Computed values

r2SCAN gives a (10-10)-oriented MgZn2O3 surface (P-3m1) (10.4 Å film) an electron affinity (EA) of 5.02 eV. PBEsol gives a neutral N vacancy (site 2 of 3) in CsNiC3N3S3 (P21/c) (44-atom cell) (remark: doubtful) a total spin moment per cell of 5 μ_B and a largest local spin magnetic moment μ_spin of 1.420 μ_B. mTASK gives Hf substituting for Y in Y6MoO12 (R-3) (1 in 12) a theoretical energy separation between the highest filled and lowest empty states of 0.931 eV. HSE06 gives CaEuFe4Si4 (Cmmm) (remark: doubtful) a Debye temperature from elastic constants of 440.8 K. r²SCAN+SOC gives the (11-20) surface of Ti2Ru4PtAl3 (R3m) (8.5 Å film) a density of electronic states g(E) within roughly 0.2 eV on either side of the Fermi level of 0.557 states/eV per atom. PBEsol predicts that CoNi4Pd (P4/mmm) has a net magnetization of 0.75 Bohr magnetons per atom. PBEsol predicts that a (100)-oriented SrScPd2Al surface (I-4m2) (8.5 Å film) has a workfunction of 3.37 eV. PBEsol gives BaSr2Fe2SnO9 (P-3m1) an elastic stiffness constant C44 of 81.84 GPa, a highest zone-center phonon frequency of the computed cell of 741.5 cm-1, a largest local spin magnetic moment μ_spin of 2.989 μ_B, a Poisson's ratio from the Hill-averaged bulk and shear moduli of 0.257, a longitudinal sound velocity vl (polycrystalline) of 6.463 km s⁻¹ and a transverse wave speed cT in a polycrystalline solid of 3.696 km s⁻¹. r2SCAN gives a (100)-oriented Hf2Si surface (I4/mcm) (6.5 Å film) a surface energy γ of 2.78 J/m². PET-OMat-S (machine-learned potential) predicts that a Te atom occupying a Se lattice site (next to 1 Cu and 1 Nb) in KCu2NbSe4 (Pm) (1 in 16) has a ΔE_sub of 0.58 eV. r²SCAN+rVV10 gives Cr substituting for Re (next to 3 Re, 1 S, 3 Se and 2 Te) in Re2SSe2Te (P-1) (1 in 12) a total spin moment per cell of 1 μ_B and a largest local spin magnetic moment μ_spin of 2.012 μ_B. PBEsol predicts that a neutral Cs self-interstitial in CsKIn2Pb2 (P4mm) (24-atom cell, from the pure elements) (remark: doubtful) has a defect formation enthalpy ΔHf of 0.75 eV. r2SCAN gives a Cl atom occupying a Se lattice site in Zr3Ti3CoSe2 (P-62m) (16.7% Cl) a density of electronic states g(E) within roughly 0.4 eV on either side of the Fermi level of 0.734 states/eV per atom. MACE-MPA-0 (machine-learned potential) gives Hf2VCN2 (P3m1) an elastic stiffness constant C44 of 140.2 GPa, a Poisson's ratio from the Hill-averaged bulk and shear moduli of 0.272, a longitudinal sound velocity vl (polycrystalline) of 6.281 km s⁻¹, a transverse wave speed cT in a polycrystalline solid of 3.513 km s⁻¹ and a Debye temperature from elastic constants of 524.3 K. HSE06+D3(BJ) gives a 2D form of Bi5SbS4Te5 (Cm) (1 layer) an electron affinity (EA) of 4.57 eV. PBEsol gives a (100) thin film of Ba2OHI (about 12 Å thick (on the ordered crystal's own axes), with Ca for the outermost Ba) an ionisation energy of 5.28 eV. LDA (VWN) gives a 2D form of Si2Te3 (P-31m) (3 layers) a density of electronic states g(E) within roughly 0.2 eV on either side of the Fermi level of 0.351 states/eV per atom. r2SCAN gives Ru2Ni3Al2Si3 (Amm2) a mass per unit volume of 7.281 g/cm^3, a mean distance to the closest neighbouring atom of 2.448 Å, a cell length a of 2.920 Å, a lattice constant b of 4.017 Å, a c-axis length of 20.08 Å and an average nearest-neighbor distance around Al (CN = 14) of 2.652 Å. r²SCAN+SOC gives Hf10Ga6C (P-31m) a density of electronic states g(E) within roughly 0.4 eV on either side of the Fermi level of 0.612 states/eV per atom. HSE06+D3 predicts that a 2D form of In2Po5 (C2/m) (2 layers) has an ionisation energy of 4.92 eV. PBEsol predicts that KRb2MoSe4 (I-42m) (remark: doubtful: the cell and its end members may not have kept one structure) has a K3MoSe4–Rb3MoSe4 mixing energy (I-43m endmembers as reference) of 0.362 meV atom⁻¹. LDA gives an In atom occupying a Ge lattice site (9-fold site) in Y5Ge3 (Fmmm) (1 in 12) a density of electronic states g(E) within roughly 0.4 eV on either side of the Fermi level of 0.998 states/eV per atom. HSE06 gives Pb3CdSn3Te7 (P1) (remark: doubtful: the cell may not be fully relaxed) a theoretical largest Eg near the Fermi energy of 0.564 eV and a theoretical energy separation between the highest filled and lowest empty states of 0.564 eV. r2SCAN predicts that a neutral missing N atom (next to 5 Hf and 1 Ti) in Hf6TiN7 (R-3) (28-atom cell, from the pure elements) (remark: doubtful) has a defect formation enthalpy ΔHf of 3.45 eV.